optB88-vdW//r2SCAN+rVV10 gives the reaction [C2H5S]* + Ru(EtCp)2 → EtCp* + [C2H5S]Ru(EtCp) (Ru(EtCp)2 = bis(ethylcyclopentadienyl)ruthenium) at a full inhibitor layer of diethyl disulfide (bound by Et2S2 → 2 C2H5S*; 2.8 per nm²) on pristine (100) surface of TiN (simulation cell cross-section 1.78 nm²) (remark: not checked against measurements; from a constrained structure, not a true saddle; its electronic state is in doubt) an activation barrier (from the adsorbed state) of 5.28 eV. optB88-vdW//r2SCAN+rVV10 gives the reaction AlH3(NMe3) → AlH3* + NMe3 (AlH3(NMe3) = trihydrido(trimethylamine)aluminium) at a full inhibitor layer of (dimethylamino)trimethylsilane (bound by SiMe3(NMe2) + H* → SiC3H9* + C2H7N; 2.8 per nm²), less one molecule per cell, on OH-terminated amorphous SiO2 (4.1 OH nm⁻²) (simulation cell cross-section 1.45 nm²) (remark: not checked against measurements; from a constrained structure, not a true saddle; one patch of a glass that a learned potential made; the products lie above the transition state; the slab has a lower form) a transition-state energy (relative to the separated reactants) of -0.27 eV and a shift of the transition-state energy by the inhibitor (inhibited less uninhibited surface, each at its best site) of 0.24 eV. r2SCAN+rVV10 gives HfCl4 adsorbed on a full inhibitor layer of butyltrihydroxysilane (bound by Si(nBu)(OH)3 + OH* → SiC4H11O3* + H2O; 4.2 per nm²), less one molecule per cell, on OH-terminated amorphous HfO2 (6.7 OH nm⁻²) (simulation cell cross-section 1.19 nm²) (remark: not checked against measurements; one patch of a glass that a learned potential made; the reference layer relaxed to a lower form) a molecular adsorption energy (negative if bound) of -1.60 eV. r2SCAN+rVV10 gives the reaction [C6H12BO2]* + MoCl5 → Cl* + [C6H12BO2]MoCl4* at a full inhibitor layer of pinacolborane (bound by HBpin → BC6H12O2* + ½ H2; 2.7 per nm²) on bare W(110) surface (simulation cell cross-section 1.48 nm²) (remark: not checked against measurements; other bonds change too) a reaction energy (from the separated reactants to the adsorbed products) of -4.78 eV. r2SCAN+rVV10 gives the reaction [C4H2S]H* + RuO4 → [C4H2S]ORuO2(OH)* at a full inhibitor layer of thiophene (bound by thiophene → C4H3S* + ½ H2; 4.7 per nm²) on bare Cu(111) (1.48 nm² cell) a reacting H-O distance at the transition state of 1.79 Å, a reacting C-O distance at the transition state of 1.75 Å and a reacting C-H distance at the transition state of 1.11 Å. transition-state theory on r2SCAN+rVV10 gives H2O adsorbed on a full inhibitor layer of methanesulfonic acid (bound by MeSO3H → CH3SO3* + ½ H2; 5.7 per nm²) on bare Ru(0001) surface (simulation cell cross-section 1.57 nm²) (remark: this method missed its lab check on layers' densities and losses; the reference surface relaxed to a lower form) a Arrhenius activation energy of molecular desorption (250 °C) of 0.42 eV, a log10 of the prefactor of molecular desorption in s⁻¹ (250 °C) of 14.8, a log10 of the rate constant of molecular desorption in s⁻¹ (150 °C) of 9.7, a log10 of the rate constant of molecular desorption in s⁻¹ (250 °C) of 10.7, a log10 of the rate constant of molecular desorption in s⁻¹ (350 °C) of 11.3 and a log10 of the rate constant of molecular desorption in s⁻¹ (450 °C) of 11.8. transition-state theory on optB88-vdW//r2SCAN+rVV10 predicts that the reaction [C4H9S]* + Ru(tmm)(CO)3 → [C4H9S]Ru(tmm)(CO)2* + CO (Ru(tmm)(CO)3 = tricarbonyl(trimethylenemethane)ruthenium) at a full inhibitor layer of butanethiol (bound by BuSH → C4H9S* + ½ H2; 5.0 per nm²) on O-precovered Mo(110) (θ = 0.5 ML, threefold hollows, 2×1 structure) (1.82 nm² supercell, gas pressure 10 Pa) (remark: not checked against measurements; from a constrained structure, not a true saddle; the final products' energy is unknown; with estimated vibrations) has a log10 of the net rate per site in s⁻¹, ignoring competing reactions (150 °C) of -30.9, a log10 of the net rate per site in s⁻¹, ignoring competing reactions (250 °C) of -25.3 and a log10 of the net rate per site in s⁻¹, ignoring competing reactions (350 °C) of -21.4. transition-state theory on optB88-vdW//r2SCAN+rVV10 predicts that the reaction Ru(tmm)(CO)3 → Ru(tmm)(CO)2* + CO (Ru(tmm)(CO)3 = tricarbonyl(trimethylenemethane)ruthenium) on bare amorphous Al2O3 surface (1.11 nm² supercell, gas pressure 10 Pa) (remark: r2SCAN+rVV10 missed its lab check on sticking probabilities; one patch of a glass that a learned potential made) has a log10 of the reverse rate constant in s⁻¹ (250 °C) of 12.8 and a log10 of the reaction probability per collision (250 °C) of -3.1.